Calculated properties

HSE06 gives Ga(Si)-H(i) in quartz (silica) (space group No. 154) (charge +1, spin 1/2, about C1 symmetry, nucleus: H with 1 O at 0.98 Å, part of the defect, 3.49 Å from the atom with the most spin) (remark: HSE06, which gave the structure, may spread the hole too far) an isotropic component of the ¹H hyperfine tensor of 0.06 MHz, a ¹H anisotropic hyperfine constant b (A∥ = a + 2b) of 1.39 MHz and a net unpaired spin inside the atomic Voronoi polyhedron of 0.000 electrons. LAK on r2SCAN geometries gives an In atom (neighbours O at 2.06, 2.15, 2.15, 2.15 and 2.23 Å; nearest metal Zn at 3.01 Å; 2.72 Å from the defect) at interstitial H (charge 0; as H on metal; nearest metals Zn at 1.8 Å, In at 2.1 Å, In at 2.7 Å, Ga at 3.2 Å and In at 3.5 Å) in a-InGaZnO4 (cooling rate 270 K/ps) (remark: a learned potential made the glass; the structure isn't a minimum in HSE06; this form is never the stable one in HSE06) a l = 0 component of the spin population in the atom's PAW augmentation sphere of -0.003 electrons, an on-site p spin magnetisation within the PAW radius of -0.004 electrons and a d-projected spin population within the atomic PAW sphere of 0.000 electrons. r2SCAN+rVV10 predicts that a free-standing (110) film of 5 cation layers cut from zinc blende (F-43m) AlN (indices based on a 4.4 × 4.4 × 4.4 Å unit cell, bare surfaces) (remark: the same calculation in HSE06 missed its lab check; the k-mesh can miss a band edge) has an average bulk-referenced IP of the two surfaces of 6.59 eV. r2SCAN+rVV10 predicts that Mo_5 cluster on an h-BN monolayer (no reaction with the surface) (remark: this method missed its lab check) has an energy of the heaped or upright form less the flat-lying form of -1.15 eV. RPBE gives Bi solute atom in the Σ9 (221)/[1-10] symmetric tilt GB of face-centred cubic Cu (solute coverage of one atom per 0.77 nm²) (remark: the same calculation in r2SCAN missed its lab check) a segregation energy at the most stable site, relative to a substitutional site in bulk Cu (negative = favorable segregation) of -0.55 eV. ωB97M-V without VV10//ωB97X-D3(BJ) gives gaseous SnH2Cl2 (name: dichlorodihydridotin) a permanent dipole moment of 2.55 D. r2SCAN+rVV10 predicts that a free-standing (110) film of 10 cation layers cut from zinc blende (F-43m) GaN (indices based on a 4.5 × 4.5 × 4.5 Å unit cell, bare surfaces) (remark: not checked against measurements; the k-mesh can miss a band edge) has an energy from the valence band maximum to the vacuum level (average of both surfaces) of 5.99 eV, a mean electron affinity of the two faces of 4.08 eV and a calculated band gap (counting any surface states) of 1.91 eV. r2SCAN+rVV10//rev-vdW-DF2 gives Ti(NH)I* dissociation to TiNI* + H* on the TiN(100) surface exposing both N and Ti (remark: the same calculation in rev-vdW-DF2 missed its lab check; the barrier may be too low, as DFT didn't follow the whole path) an activation energy (Ea) relative to the adsorbed reactant state of 0.97 eV. binary-encounter-Bethe (BEB) theory on Hartree-Fock orbitals with an ωB97M-V threshold predicts that gaseous Rh(N2) (name: (dinitrogen)rhodium) (remark: not checked against measurements; Hartree-Fock's electronic state may differ from DFT's) has an ionization rate constant Kiz for Maxwellian electrons at Te = 2 eV of 6.6e-16 m³/s, an ionization rate constant Kiz for Maxwellian electrons at Te = 3 eV of 3.4e-15 m³/s, an ionization rate constant Kiz for Maxwellian electrons at Te = 5 eV of 1.6e-14 m³/s and an ionization rate constant Kiz for Maxwellian electrons at Te = 10 eV of 6.4e-14 m³/s. a mean-field microkinetic model on optB88-vdW//rev-vdW-DF2 (worse than guessing on published processes) gives thermal ALD of Ru on Ru(0001) from Ru(C6H6)(tmm), then (CH3)2NNH2 (doses: 10 Pa for 2 s then 100 Pa for 10 s, with 5 s purges, tmm: trimethylenemethane) (remark: this model missed its lab check; the model has no sink for the precursor's carbon, so any that stays limits growth; self-limited growth, with solid C favoured; the cycles swing, perhaps falsely, and their mean is taken) a net Ru GPC at 300 °C of 0.17 atoms/nm². r2SCAN + transition-state theory with r2SCAN vibrations gives a vacant Ru site on the Ru/Si-terminated (211) facet of RuSi (structure type CsCl) (bulk-truncated surface) (remark: this method missed its lab check on pure metals' adatoms; may include the magnetism of the slab's underside; uses lower magnetic states in which it wasn't relaxed; this ideal face wouldn't be stable in equilibrium) a lg D_defect (D in cm²/s, 300 °C, along [01-1]) of -20.5. HSE06 gives Al on Si's site next to Sn on Si's site in diamond cubic Si (space group Fd-3m) (in its lowest form at each charge) (remark: the pair may not be bound) a formation energy change ΔE_form at the VBM for defect charge -1 and a -1.5% hydrostatic change in cell volume of 153 meV, a formation energy change ΔE_form at the VBM for defect charge -1 and a +1.5% hydrostatic change in cell volume of -150 meV, a formation energy shift for q = -1 at EF = EV under -2% in-plane biaxial strain on (001), energetically preferred orientation of 154 meV, a formation energy shift for q = -1 at EF = EV under +2% in-plane biaxial strain on (001), energetically preferred orientation of -426 meV, a change in defect formation energy at -1% strain under uniaxial stress along [110] for charge state -1, most favorable orientation, Fermi level at the VBM of -18 meV and a change in defect formation energy at +1% strain under uniaxial stress along [110] for charge state -1, most favorable orientation, Fermi level at the VBM of -102 meV.